First-principles data

[optB88-vdW] WCu4 [I4/mmm] (remark: doubtful: it includes the strain energy of another functional's geometry): enthalpy of formation = 0.16 eV atom⁻¹
[HSE06] CsRbAs2H2 [Cm]: highest Γ-point phonon frequency of the simulation cell = 2042 1/cm, enthalpy of mixing ΔH_mix from the C2/m end members CsAsH and RbAsH = 4.107 meV/atom
[PBEsol] ordered Ti0.75Zr0.25 [P-6m2] (remark: doubtful): electrical resistivity at 300 K = 88.9 micro-ohm cm
[r2SCAN] Ru3ScC [Pm-3m]: enthalpy of formation = -0.34 eV atom⁻¹
[revM11] La2NbAsO8 [I-4m2]: calculated band gap = 11.64 eV
[PET-OMat-S (machine-learned potential)] HgCu4 [I4/m], -2% uniaxial strain along [110] (remark: without LO-TO splitting): highest phonon wavenumber at q = 0 (without LO–TO splitting) = 188 1/cm
[r2SCAN+D3(BJ)] O3-CoO2: mean density of states in a window of roughly ±0.4 eV centred on EF = 0.660 states/eV per atom, spin polarisation of the electronic states near the Fermi level = -85.66 %, highest spin magnetic moment among all atomic sites = 0.693 μB
[HSE06] AlNaCs2F6 [Fm-3m] (remark: without LO-TO splitting): highest phonon wavenumber at q = 0 (without LO–TO splitting) = 524 1/cm
[r2SCAN] BaC2 [C2/m]: frequency of the lowest Γ-point optical mode (negative values denote imaginary frequencies) = 41.83 1/cm, orientationally averaged electronic relative permittivity εr,∞ = 3.372, static refractive index n(0) averaged over directions = 1.836
[r2SCAN] Mg4ZnCdS6 [C2/m], at 10 GPa: longest center-to-vertex distance in the Zn coordination polyhedron = 2.506 angstrom, volumetric change = -9.407 %
[PBEsol] Hf3SiO8 [I-42m], in the unit cell of Hf3GeO8 (remark: without LO-TO splitting): highest phonon wavenumber at q = 0 (without LO–TO splitting) = 811 1/cm
[PBEsol] wurtzite-stannite ZnAg2SiS4, +1% equibiaxial strain in (001) (remark: doubtful): orientationally averaged electronic relative permittivity εr,∞ = 6.773, static refractive index n(0) averaged over directions = 2.603
[HISS+SOC] Be2Zn [Fd-3m]: frequency of the lowest Γ-point optical mode (negative values denote imaginary frequencies) = 171.3 1/cm
[PBEsol+DMFT] AuPdAgZr [Pmmm]: calculated band gap = 0.00 eV
[PBEsol] HfSiC2 [P3m1], +0.5% axial strain in the [0001] direction: elastic strain energy = 0.131 meV/atom, uniaxial stress (tension positive) = 0.758 GPa
[HLE16] ordered Sr0.5Ca0.5BiO3 [R3], -0.75% equibiaxial strain in (10-10): calculated min. direct gap = 2.311 eV
[r2SCAN] Y2SbO2 [I4/mmm], in the unit cell of Y2BiO2: average nearest-neighbour interatomic distance = 2.494 angstrom, mean bond length between the Sb site and its 20 nearest neighbours = 3.749 angstrom
[LDA] ordered Cd0.25Zn0.75O [P-4m2] (remark: without LO-TO splitting): highest phonon wavenumber at q = 0 (without LO–TO splitting) = 541 1/cm
[vdW-DF2] Ag2CdGeSe3Te [Cm]: enthalpy of formation = -0.27 eV atom⁻¹
[LDA] ordered Ba0.5Sr0.5PbO3 [I-42m] (remark: doubtful: it includes the strain energy of another functional's geometry): enthalpy of mixing ΔH_mix from the I4/mcm end members BaPbO3 and SrPbO3 = 0.407 meV/atom
[PBEsol] AlGaB3N5 [R3m]: volume = 7.8 Å³/atom
[r2SCAN] CdMnIn2F6 [Fm-3m] (remark: not the ground state; without LO-TO splitting): highest phonon wavenumber at q = 0 (without LO–TO splitting) = 472 1/cm
[rev-vdW-DF2] WC-type ZrTe (remark: without LO-TO splitting): highest phonon wavenumber at q = 0 (without LO–TO splitting) = 204 1/cm
[SevenNet-l3i5 (machine-learned potential)] kesterite SnZnCu2S4, +3% axial strain in the [001] direction: frequency of the lowest Γ-point optical mode (negative values denote imaginary frequencies) = 70.46 1/cm
[PBEsol] CdLiSb [P63mc] (remark: without LO-TO splitting): highest phonon wavenumber at q = 0 (without LO–TO splitting) = 221 1/cm
[r2SCAN] HfNb3Ti2N6 [P3m1]: mean density of states in a window of roughly ±0.4 eV centred on EF = 0.336 states/eV per atom
[OFR2] Ru3RhAl4 [Pmmm]: mean density of states in a window of roughly ±0.2 eV centred on EF = 0.657 states/eV per atom
[HSE06+D3(BJ)] PtZrSe2Te2 [P3m1]: bulk modulus = 54 GPa
[HSE06] SnGe4Si [Cm]: calculated band gap = 0.65 eV
[HSE06] SnAlY [P-6m2], in the unit cell of LaAlSn: frequency of the lowest Γ-point optical mode (negative values denote imaginary frequencies) = -84.05 1/cm
[HISS] Ba3P2O8 [R-3m], +4.5% shear strain between [1-100] and [11-20]: calculated band gap = 7.88 eV
[rVV10] ordered WTe1.5Se0.5 [Cm]: Voigt–Reuss–Hill shear modulus = 29.38 GPa, VRH-averaged elastic modulus E = 71.53 GPa, highest Γ-point phonon frequency of the simulation cell = 249.2 1/cm, enthalpy of mixing ΔH_mix from the P63/mmc end members WSe2 and WTe2 = 14.69 meV/atom, Poisson's ratio from the Hill-averaged bulk and shear moduli = 0.217